First-principles data

compound; case; functional; remark; result
3-atom cluster of titanium on an α-cristobalite SiO₂(101) slab terminated with 4.9 single silanols nm⁻²; most stable cluster geometry obtained, surface reaction not included; rev-vdW-DF2; "the same calculation in r2SCAN+rVV10 missed its lab check; rests on an intact structure that is metastable against reacting with the surface; the flat form isn't level"; "binding energy per atom relative to isolated adatoms (positive = bound) 1.62 eV; ΔE per atom relative to bulk metal 2.54 eV; mean adsorption energy per atom relative to free atoms (positive = exothermic) 2.85 eV"
intermediate in the aqueous cleavage of the Si-F bond of Si(SiH3)3-F (a cluster model of silicon after a halogen's etch) by HO2⁻ (keeping its O-O bond); "3 further explicit waters, etchant at 1 mol/L, associative path; at this point: adduct"; ωB97M-V/SMD//B3LYP-D4; -; "Si-F WBO (bond to leaving group) 0.37; IAO-derived charge of the silicon center 0.62 e; leaving F atom charge (IAO) -0.69 e; new-bond Si–O Wiberg index 0.47"